Computed values

Within r2SCAN, rhombohedral Ti2V2W3 (space group R-3m, rhombohedral) is found to have an absorption cross section per unit volume of a small sphere in water from 400 to 700 nm of 12 μm²/μm³ and an absorption cross section per unit volume of a small sphere in water from 700 to 1350 nm of 4.8 μm²/μm³.